First-principles data

formula; space group; system; theory; remark; result
W3CoB3; Cmcm; Mo_W (15-fold site), 1-in-18 replacement; HSE06; -; N(E) within ~0.4 eV of EF 0.306 states/eV per atom
Pt5Ag; Cmmm; -; PBEsol; -; ΔHf 0.02 eV/atom
Ti3IrRh2; P4/mmm; (101) surface, 8.4 Å film; MACE-MPA-0 (machine-learned potential); -; γ_surf 2.23 J m-2
ditin trisulfide; -; P_S (2-fold site) in a sheet, 1-in-18 replacement; r2SCAN; -; work function φ 5.34 eV
CrAsS4; C2/m; -; PBEsol+U+SOC; doubtful; directional harmonic mean hole mass ⟨1/mh*⟩⁻¹ 1.581 m_0
MgCd6Te7; Cm; Zn_Cd (site 3 of 3), 1-in-12 replacement; r2SCAN; -; substitution energy 0.09 eV
SrRhGa; P4/nmm; (100) surface, 8.7 Å film; r2SCAN+SOC; doubtful: it includes the strain energy of another functional's geometry; γ_surf 1.01 J m-2
KLiMgO2; C2/m; -; DD-RSH-CAM; -; "theoretical max. energy gap near EF 7.363 eV; theoretical ε(lowest unoccupied) − ε(highest occupied) 7.363 eV"
Rh3Cu4; I4/mmm; Ag_Rh (next to 8 Cu and 4 Rh), 16.7% Ag-doped; rev-vdW-DF2; -; N(E) within ~0.4 eV of EF 0.779 states/eV per atom
Y2Pt; Pnma; (001) surface, 4.4 Å film; r2SCAN+D3(BJ)-ATM; -; N(E) within ~0.4 eV of EF 0.733 states/eV per atom
SrPt3Si2; P63/mmc; Ir_Pt (7-fold site), 1-in-18 replacement; HSE06; -; substitution energy 0.40 eV
CaIn2Ge2; P-3m1; Na_Ca, 1-in-6 replacement; r2SCAN+SOC; -; substitution energy 1.41 eV